Calculated properties

Al8 Cu3 Ni1 Ru4 in #38, ε_biax = -0.5% in the (010) plane; PET-OMat-S (machine-learned potential); energy relative to the unstrained cell 0.461 meV/atom; mean in-plane stress, positive in tension -1.127 GPa
Au2 Co1 In1 Pd1 in #156, +2% uniaxial deformation along [0001]; PET-OMat-S (machine-learned potential); energy relative to the unstrained cell 2.822 meV/atom; uniaxial stress, positive in tension 2.272 GPa
chalcopyrite ZnGeAs2 in I-42d, +2.4% uniaxial strain along [100], other dimensions held; DFT-PBEsol; energy relative to the unstrained cell 3.978 meV/atom; uniaxial stress, positive in tension 2.376 GPa
Mo1 Ru2 Ti1 in #123, (100) in-plane biaxial strain of +1.6%, no out-of-plane cell relaxation; PET-MAD-S 1.6 (machine-learned potential); energy relative to the unstrained cell 10.77 meV/atom; mean in-plane stress, positive in tension 7.331 GPa
CrV2MoN4 in P-3m1, +2% biaxial strain in the (0001) plane; PET-OMAD-S (machine-learned potential); energy relative to the unstrained cell 14.14 meV/atom; mean in-plane stress, positive in tension 12.71 GPa
beta-Mg2SiO4, ε_biax = +1.2% in the (001) plane; PET-OMAD-S (machine-learned potential); energy relative to the unstrained cell 2.892 meV/atom; mean in-plane stress, positive in tension 3.865 GPa
inverse perovskite Ca3SnO, (110) in-plane biaxial strain of +1.5%, no out-of-plane cell relaxation; OFR2; energy relative to the unstrained cell 3.602 meV/atom; mean in-plane stress, positive in tension 2.259 GPa
Sc2InGaO6 in R3, +1.5% uniaxial strain along [11-20]; DFT-PBEsol; energy relative to the unstrained cell 1.566 meV/atom; uniaxial stress, positive in tension 3.096 GPa
Al2 As3 B1 in #44, +1.5% [001]/[100] shear strain; PET-MAD-S 1.6 (machine-learned potential); energy relative to the unstrained cell 1.080 meV/atom; shear stress 1.130 GPa
CH3N3O2S in #2, +1% uniaxial deformation along [001]; rVV10; energy relative to the unstrained cell 0.034 meV/atom; uniaxial stress, positive in tension 0.091 GPa
SiGe5N8 in Pm, +5.4% shear strain between [001] and [010]; DFT-PBEsol; energy relative to the unstrained cell 7.575 meV/atom; shear stress 3.659 GPa
Pt1 S1 Se1 in #156, (0001) in-plane biaxial strain of +3%, no out-of-plane cell relaxation; r2SCAN+rVV10; energy relative to the unstrained cell 26.36 meV/atom; mean in-plane stress, positive in tension 6.650 GPa
Ag1 Ti2 in #139, +0.75% uniaxial deformation along [100]; EAM (force field); energy relative to the unstrained cell 0.285 meV/atom; uniaxial stress, positive in tension 0.665 GPa
Ag1 Ca1 F1 Te1 in #129, +0.5% uniaxial deformation along [001]; DFT-PBEsol; energy relative to the unstrained cell 0.056 meV/atom; uniaxial stress, positive in tension 0.240 GPa
B1 C4 Cu1 N4 in #215, ε_biax = +1% in the (110) plane; PET-OMat-S (machine-learned potential); energy relative to the unstrained cell 0.416 meV/atom; mean in-plane stress, positive in tension 0.391 GPa
S1 Si1 U1 in #129, ε_biax = +1.6% in the (001) plane; PET-OMat-S (machine-learned potential); energy relative to the unstrained cell 8.301 meV/atom; mean in-plane stress, positive in tension 4.217 GPa